{"formula": "a-HfO2 with an OH site density of 6.7 sites/nm²", "case": "reaction Hf(NMe2)4 → HfC8H24N4(H)* (in which the surface's O-H bond parts, with what it took from the surface in brackets; Hf(NMe2)4 = tetrakis(dimethylamido)hafnium) at a full inhibitor layer of butyltrihydroxysilane (bound by Si(nBu)(OH)3 + OH* → SiC4H11O3* + H2O; 4.2 per nm²), in-plane cell area 1.19 nm²", "xc": "r²SCAN+rVV10", "remark": "not checked against measurements; one patch of a glass that a learned potential made; the reference layer relaxed to a lower form", "reaction energy (from the separated reactants to the adsorbed products) [eV]": -1.16}